Task: estimate the r²SCAN result for TiMnCo(103) [#74].
Answer: work function 4.10 eV

Task: estimate the r²SCAN result for Mo₃As(110) [#121].
Answer: work function 3.99 eV

Q: What does LDA give for TiNb₂S₆(0001) [#164]?
A: The work function is 6.36 eV.

Task: estimate the r²SCAN result for the (110) surface of Ta2Co2AlGe [P-4m2].
Answer: work function 3.87 eV

Q: What does r²SCAN give for Pt₂B(101̄0) [#194]?
A: The work function is 5.43 eV.

Task: estimate the r²SCAN result for La₇Rh₆(213̄0) [#176].
Answer: work function 2.60 eV

Q: What does r²SCAN give for ScNb₃C₄(201) [#65]?
A: The work function is 3.59 eV.

Q: What does r²SCAN+rVV10 give for NaTaTe₂(001) [#11]?
A: The work function is 1.97 eV.

Q: What does r²SCAN give for HfIrAs(112) [#62]?
A: The work function is 4.28 eV.

Q: What does r²SCAN give for ZrTiSi(112) [#139]?
A: The work function is 4.16 eV.

Q: What does r²SCAN+rVV10 give for the (110) surface of VGa2Al [I-4m2]?
A: The work function is 4.08 eV.

Q: What does r²SCAN give for the (021) surface of Ni3Ga2GeSi3 [Pmmn] (no spin)?
A: The work function is 4.80 eV.

Q: What does r²SCAN give for the (0001) surface of Re3ON [P-3m1]?
A: The work function is 6.46 eV.

Task: estimate the r²SCAN result for Mn₄Rh₆O₁₉(010) [#2].
Answer: work function 5.71 eV

Task: estimate the r²SCAN result for HfTa₂C₃(001) [#129].
Answer: work function 3.51 eV

Q: What does r²SCAN give for Hf₅N₄(310) [#87]?
A: The work function is 2.79 eV.